First-principles data

| Crystal | System | Functional | Remark | Shortest pseudocubic lattice parameter [Å] | Median of the three pseudocubic lattice parameters [Å] | Longest pseudocubic lattice parameter [Å] |
|---|---|---|---|---|---|---|
| polar orthorhombic (Pca21) HfO2 | clamped to the polar phase's (011) plane at 0% biaxial strain, in its own lowest orientation | r2SCAN | not checked against measurements | 5.030 | 5.059 | 5.247 |
| tin-doped Hf<sub>0.5</sub>Zr<sub>0.5</sub>O<sub>2</sub>, monoclinic P21/c polymorph, 18.8% cation-site doping | zero stress, one Hf<sub>13</sub>Zr<sub>13</sub>Sn<sub>6</sub>O<sub>64</sub> special quasirandom structure (SQS) | HSE06 | not checked against measurements | 5.125 | 5.140 | 5.372 |
| tetragonal (P42/nmc) phase of Hf<sub>0.25</sub>Zr<sub>0.75</sub>O<sub>2</sub> doped with Gd on 12.5% of cation sites, with 3.12% of the O sites vacant for charge compensation | zero stress, one Zr<sub>21</sub>Hf<sub>7</sub>Gd<sub>4</sub>O<sub>62</sub> special quasirandom structure (SQS) | r2SCAN | not checked against measurements; the tetragonal cell is distorted, and is tetragonal only on average | 5.146 | 5.149 | 5.180 |
| Sc-doped m-ZrO<sub>2</sub> (P21/c), 6.25 cat% Sc, with 1.56% compensating O vacancies | Zr<sub>30</sub>Sc<sub>2</sub>O<sub>63</sub> SQS supercell, one configuration, matched to the polar phase's (001) plane at +2% biaxial strain, own lowest-energy orientation | LDA | not checked against measurements | 5.108 | 5.115 | 5.305 |